Calculated properties

crystal	symmetry	method	shear modulus (Hill average) [GPa]	Young's modulus (Hill average) [GPa]	elastic constant C11 [GPa]	elastic constant C12 [GPa]	elastic constant C13 [GPa]	elastic constant C33 [GPa]
SrCaSTe	R3m	MACE-MPA-0 (machine-learned potential)	26.12	64.50	74.53	24.51	25.46	65.21